DFT results

Compound & Symmetry & System & Functional & Remark & Result \\
\hline
tetragonal GaAlCo$_2$Ir$_2$FeHf & P$\bar{4}$m2 & superlattice with a 1 + 1 repeat & BLYP & - & net moment 0.70 μB/atom \\
cubic IrRuTi$_2$ & Fm$\bar{3}$m & - & TPSS & - & density of states within about 0.4 eV of the Fermi level 1.188 states/eV per atom \\
monoclinic Ta$_2$Si$_3$ & C2/m & - & DFT-PBEsol & - & computed band gap 0.00 eV \\
Co2PtPdCuSi & P-4m2 & 2 + 2 superlattice & MACE-MPA-0 (machine-learned potential) & - & volume 14.6 Å³/atom \\
intermetallic Ni$_2$AgPb & I4/mmm & - & DFT-r2SCAN & - & density 11.83 g/cm³; mean distance to the nearest neighbour 2.701 Å; lattice constant a 4.419 Å; lattice constant c 6.215 Å; mean distance from Ag to its 12 nearest neighbours 2.840 Å \\
Ga2TeSe & - & sheet, two layers, turned 180°, Se over Ga & DFT-r2SCAN & - & computed smallest direct gap 1.371 eV \\
CuCNSe & R3m & - & DFT-HSE06 & - & density 3.412 g/cm³; mean distance to the nearest neighbour 1.515 Å; lattice constant a 4.110 Å; lattice constant c 16.82 Å; mean distance from Se to its nearest neighbour 1.821 Å \\
orthorhombic Cu$_3$Zn$_3$Au$_2$ & Pmmm & superlattice with a 1 + 1 repeat & PBEsol+D3(BJ) & doubtful: it includes the strain energy of another functional's geometry & energy of formation -0.13 eV/atom \\
ZnGa2Se2S2 & Cmm2 & 1 + 1 superlattice & DFT-PBEsol & - & volume 21.8 Å³/atom \\
monoclinic ZnTiHfN & P2/m & superlattice with a 1 + 1 repeat & DFT-PBEsol & - & energy of formation -1.09 eV/atom \\
monoclinic Co$_4$Ir$_2$MoNb & C2 & superlattice with a 2 + 2 repeat & DFT-PBEsol & - & computed band gap 0.00 eV \\
orthorhombic PdCoHf$_2$ & Amm2 & - & PET-OMat-S (machine-learned potential) & - & elastic Debye temperature 224.6 K \\
orthorhombic GaScYLaC & Pmm2 & superlattice with a 2 + 2 repeat & PET-OMAD-S (machine-learned potential) & - & volume 21.9 Å³/atom \\
tetragonal NiPt$_3$Fe$_2$ & P4/mmm & - & EAM (force field) & - & volume 12.8 Å³/atom \\
monoclinic Ta$_2$LuYS$_8$ & P2/m & superlattice with a 2 + 2 repeat & r2SCAN+D3(BJ) & - & energy of formation -1.63 eV/atom \\
cubic Fe$_2$NbMg & Fm$\bar{3}$m & - & DFT-HSE06 & - & net moment 1.26 μB/atom \\
orthorhombic NiCuCo$_2$Mo$_4$ & Pmm2 & superlattice with a 1 + 1 repeat & AM05 & - & density of states within about 0.4 eV of the Fermi level 0.852 states/eV per atom \\
orthorhombic MnLi$_2$Br$_4$ & Cmmm & - & WC & - & energy of formation -1.31 eV/atom \\
orthorhombic CoW & Pmma & - & PET-OMat-S (machine-learned potential) & - & volume 13.2 Å³/atom \\
orthorhombic CuNi$_3$ & Imm2 & - & PBEsol+DMFT & - & computed band gap 0.00 eV \\
cubic Cr$_2$Hf & Fd$\bar{3}$m & - & HISS & - & density of states within about 0.4 eV of the Fermi level 0.432 states/eV per atom; shear modulus (Hill average) 50.02 GPa; Young's modulus (Hill average) 139.7 GPa; elastic constant C11 258.4 GPa; elastic constant C12 206.9 GPa; elastic constant C44 77.83 GPa \\
rhombohedral BiInTe$_2$ & R$\bar{3}$m & - & PET-OMAD-S+D3(BJ) (machine-learned potential) & - & energy of formation -0.22 eV/atom \\
orthorhombic InAg & Pnma & - & MS0 & - & density of states within about 0.4 eV of the Fermi level 0.302 states/eV per atom \\
monoclinic AlScAg$_2$O$_4$ & P2/m & superlattice with a 1 + 1 repeat & HISS & - & mean electron mass 0.62 m_e \\